Calculations on the ionizing collision of an electron with a free InBr molecule yielding In + Br⁺ + 2e with CCSD(T)//ωB97X-D3(BJ) (remark: not checked against measurements) yield a 0 K thermochemical threshold energy of 15.49 eV.
Calculations on the gas-phase EI fragmentation SiF2ClI + e⁻ → [SiFClI]⁺ + F + 2e⁻ with CCSD(T)//ωB97X-D3(BJ) (remark: not checked against measurements) yield a 0 K thermochemical threshold energy of 14.44 eV.
With r2SCAN-D4//ωB97X-D3(BJ), we obtain for the gas-phase EI fragmentation SeOBr2 + e⁻ → [SeBr2]⁺ + O + 2e⁻ (remark: not checked against measurements) a 0 K thermochemical threshold energy of 12.59 eV.
Calculations on the gas-phase dissociative ionization e⁻ + Si(NMe2)(OMe)2 → Si(NMe2)(OMe)⁺ + OCH3 + 2 e⁻ with r2SCAN-D4//ωB97X-D3(BJ) (remark: not checked against measurements) yield a 0 K thermochemical threshold energy of 10.59 eV.
With B2GP-PLYP-D3(BJ)//ωB97X-D3(BJ), we obtain for the gas-phase EI fragmentation CFBrI + e⁻ → [CBrI]⁺ + F + 2e⁻ (remark: not checked against measurements) a 0 K thermochemical threshold energy of 12.57 eV.
With CCSD(T)//ωB97X-D3(BJ), we obtain for non-resonant production of the fragment ion pair Mo⁺ + O2CH⁻ by electron impact on gaseous Mo(O2CH) (remark: not checked against measurements) a 0 K thermochemical threshold energy of 7.32 eV.
With ωB97M-V//ωB97X-D3(BJ), we obtain for the gas-phase dissociative ionization e⁻ + [MgF2]2 → MgF2⁺ + MgF2 + 2 e⁻ (remark: not checked against measurements) a 0 K thermochemical threshold energy of 15.15 eV.
With B2GP-PLYP-D3(BJ)//ωB97X-D3(BJ), we obtain for the gas-phase dissociative electron attachment e⁻ + WFCl2 → WCl2⁻ + F (remark: not checked against measurements; a ground state's spin is unsure) a 0 K thermochemical threshold energy of 3.72 eV.
Calculations on dissociative electron attachment to gas-phase PdO(OH) yielding Pd(OH)⁻ + O with PBE0-D3(BJ)//ωB97X-D3(BJ) (remark: not checked against measurements) yield a 0 K thermochemical threshold energy of 1.60 eV.
Calculations on dissociative electron attachment to gas-phase TaH2F yielding TaHF⁻ + H with CCSD(T)//ωB97X-D3(BJ) (remark: not checked against measurements) yield a 0 K thermochemical threshold energy of 2.09 eV.
Calculations on the gas-phase dissociative electron attachment e⁻ + Ru(acac)(CO) → Ru(acac)⁻ + CO (acac: acetylacetonato) with B2GP-PLYP-D3(BJ)//ωB97X-D3(BJ) (remark: not checked against measurements) yield a 0 K thermochemical threshold energy of 2.00 eV.
With ωB97M-V//ωB97X-D3(BJ), we obtain for the gas-phase dissociative electron attachment e⁻ + Si(OMe)3(StBu) → Si(OMe)2(StBu)⁻ + OCH3 (remark: not checked against measurements) a 0 K thermochemical threshold energy of 3.34 eV.
Calculations on the gas-phase EI fragmentation SnFBr3 + e⁻ → [SnFBr2]⁺ + Br + 2e⁻ with ωB97M-V//ωB97X-D3(BJ) (remark: not checked against measurements) yield a 0 K thermochemical threshold energy of 11.61 eV.
Calculations on the gas-phase dissociative electron attachment e⁻ + SiF(NMe2) → SiF⁻ + NMe2 with PBE0-D3(BJ)//ωB97X-D3(BJ) (remark: not checked against measurements) yield a 0 K thermochemical threshold energy of 3.08 eV.
Calculations on the gas-phase dissociative ionization e⁻ + SH(OMe) → S(OMe) + H⁺ + 2 e⁻ with ωB97M-V//ωB97X-D3(BJ) (remark: not checked against measurements) yield a 0 K thermochemical threshold energy of 16.70 eV.
With ωB97M-V//ωB97X-D3(BJ), we obtain for the gas-phase reaction e + IrO2F2 → IrOF2 + O⁺ + 2e (remark: not checked against measurements) a 0 K thermochemical threshold energy of 16.68 eV.
With B2GP-PLYP-D3(BJ)//ωB97X-D3(BJ), we obtain for the gas-phase dissociative electron attachment e⁻ + Si(OH)(OtBu)3 → Si(OtBu)3 + OH⁻ (remark: not checked against measurements) a 0 K thermochemical threshold energy of 4.11 eV.
With B2GP-PLYP-D3(BJ)//ωB97X-D3(BJ), we obtain for the ionizing electron collision that splits a free HI molecule to give H + I⁺ + 2e (remark: not checked against measurements) a 0 K thermochemical threshold energy of 13.13 eV.
With B2GP-PLYP-D3(BJ)//ωB97X-D3(BJ), we obtain for the gas-phase dissociative ionization e⁻ + Zn(NMe2) → Zn⁺ + NMe2 + 2 e⁻ (remark: not checked against measurements) a 0 K thermochemical threshold energy of 9.72 eV.
With CCSD(T)//ωB97X-D3(BJ), we obtain for the gas-phase ion-pair formation e⁻ + Zn(nBu) → Zn⁺ + nBu⁻ + e⁻ (remark: not checked against measurements) a 0 K thermochemical threshold energy of 9.95 eV.
Calculations on the gas-phase reaction e + RuCl3Br → RuCl2Br + Cl⁺ + 2e with CCSD(T)//ωB97X-D3(BJ) (remark: not checked against measurements; some of this molecule's thresholds have a large triples correction; a ground state's spin is unsure) yield a 0 K thermochemical threshold energy of 15.29 eV.
Calculations on the gas-phase dissociative ionization e⁻ + ZrBr3 → ZrBr2 + Br⁺ + 2 e⁻ with B2GP-PLYP-D3(BJ)//ωB97X-D3(BJ) (remark: not checked against measurements) yield a 0 K thermochemical threshold energy of 16.31 eV.
With ωB97M-V//ωB97X-D3(BJ), we obtain for the gas-phase dissociative ionization e⁻ + Si(OMe)3(OAc) → Si(OMe)3⁺ + OAc + 2 e⁻ (remark: not checked against measurements) a 0 K thermochemical threshold energy of 11.50 eV.
Calculations on the gas-phase dissociative ionization e⁻ + TiCl(NMe2) → Ti(NMe2) + Cl⁺ + 2 e⁻ with ωB97M-V//ωB97X-D3(BJ) (remark: not checked against measurements; a ground state's spin is unsure) yield a 0 K thermochemical threshold energy of 18.13 eV.